Calculated properties

HSE06 on r2SCAN geometries gives an O atom (bonded to 2 In, 1 Ga and 1 Zn; 2.71 Å from the defect) at an O vacancy holding one H (charge +1; as H on metal; the missing O was bonded to 1 In, 1 Ga and 1 Zn; nearest metals Ga at 1.7 Å, Zn at 2.1 Å, In at 2.1 Å, In at 3.6 Å and In at 3.8 Å) in amorphous 2:1:1 indium-gallium-zinc oxide (remark: such values missed their lab check; a learned potential made the glass) a quadrupole coupling C_Q of ¹⁷O of -1.80 MHz. DFT-r2SCAN predicts that an O atom (bonded to 2 In and 1 Zn at 1.86 to 2.12 Å) in amorphous In-Ga-Zn oxide (In:Ga:Zn = 3:1:2) (defect-free, quenched sample 3) (remark: such values missed their lab check; a learned potential made the glass) has a quadrupole coupling C_Q of ¹⁷O of 4.04 MHz and a field-gradient asymmetry η of 0.47. DFT-r2SCAN predicts that an O atom (bonded to 2 Ga and 2 Zn at 1.82 to 2.35 Å) in InGaZnO4 (amorphous) (undefected host, quenched structure no. 5) (remark: such values missed their lab check; a learned potential made the glass; the sign means little, as η is near 1) has a quadrupole coupling C_Q of ¹⁷O of -2.91 MHz and a field-gradient asymmetry η of 0.95. HSE06 on r2SCAN geometries gives an O atom (bonded to 2 In and 2 Ga; to 2 In and 1 Ga without the defect; 3.16 Å from the defect) at an O vacancy holding two H (charge +2; as one H on metal and a hydroxyl; the missing O was bonded to 3 Ga; nearest metals Ga at 1.8 Å, Ga at 2.4 Å, Ga at 2.8 Å, Ga at 2.9 Å and Ga at 3.1 Å) in amorphous 1:4:1 indium-gallium-zinc oxide (remark: such values missed their lab check; a learned potential made the glass) a quadrupole coupling C_Q of ¹⁷O of 4.48 MHz.